Compound & Space group & Case & Method & Remark & Result \\
\hline
Ni$_{3}$PdRu$_{4}$Si$_{4}$ & Pm, monoclinic & neutral vacant Si site (Vac$_{\mathrm{Si}}$) (next to 6 Ni, 1 Pd and 2 Ru), 24-atom cell & GGA-PBEsol & - & average DOS within approximately ±0.4 eV of the Fermi level 0.872 states/eV per atom \\
SSbScTe$_{2}$ & R3m, rhombohedral & ultrathin sheet, 2 layers & GGA-PBEsol & - & electronic DOS g(E$_{F}$) 0.223 states/eV per atom \\
thorium titanate & C2/c, monoclinic & substitutional In impurity at the Ti site (In$_{\mathrm{Ti}}$), 25% In & GGA-PBEsol & - & net spin magnetisation per cell 1 μB; highest spin moment of any atom 0.183 μB \\
NbPt$_{2}$(010) slab & Immm, orthorhombic & 9.9 Å film & GGA-PBE & - & work function Φ 4.4 eV \\
A15 Nb$_{3}$Pt & Pm-3n, cubic & neutral vacant Nb site (Vac$_{\mathrm{Nb}}$), 32-atom cell, Nb-rich & SevenNet-0 (machine-learned potential) & - & defect formation enthalpy ΔH$_{f}$ 2.1 eV \\
C$_{3}$Ta$_{2}$Zr(001) slab & Immm, orthorhombic & 19.3 Å film & PET-OMAD-S (machine-learned potential) & - & γ$_{surf}$ 4.1 J/m² \\
AlAs$_{3}$GaIn(100) slab & Imm2, orthorhombic & 6.2 Å film & GGA-PBEsol & - & γ$_{surf}$ 0.7 J/m² \\
rocksalt zirconium nitride(001) slab & Fm-3m, cubic & 9.1 Å film & LDA & doubtful: it includes the strain energy of another functional's geometry & γ$_{surf}$ 1.9 J/m² \\
VW$_{3}$(010) slab & Cmmm, orthorhombic & 6.7 Å film & r2SCAN+SOC & - & work function Φ 4.9 eV \\
MgZn4O5 & R3m & - & SevenNet-0+D3(BJ) (machine-learned potential) & - & G$_{Hill}$ 37.17 GPa; isotropic Young's modulus in the Voigt–Reuss–Hill (VRH) scheme 102.0 GPa; elastic stiffness constant C$_{11}$ 202.1 GPa; elastic stiffness constant C$_{12}$ 106.4 GPa; elastic stiffness constant C$_{13}$ 90.34 GPa; elastic stiffness constant C$_{33}$ 215.0 GPa \\
HfZrN2 & P-6m2 & (11-20) surface, 6.3 Å film & optB88-vdW & - & average DOS within approximately ±0.2 eV of the Fermi level 0.510 states/eV per atom \\
ferroelectric orthorhombic hafnium oxide(100) slab & - & 7.8 Å film & LDA & doubtful: it includes the strain energy of another functional's geometry & γ$_{surf}$ 1.8 J/m² \\